DFT results

According to r²SCAN, tetragonal Ta3 W4 (I4/mmm) has a formation energy from the elements of -0.1 eV atom⁻¹. At the GGA-PBEsol level, Co4ZnGa3 (P4/mmm) shows a softest optical mode frequency at q = 0 (negative if unstable) of 103.1 cm-1. According to PET-OMat-S (machine-learned potential), YMnIn (C2/m) has an average volume per atom of 21 Å3/atom. According to HSE, monoclinic Bi1 O3 Sr1 (P21/c) (+0.75% shear strain between [100] and [010]) has a mean NN distance of 2.211 Å, a min. Bi–1NN distance of 2.103 Å and a maximum first-shell bond length around bismuth of 2.339 Å.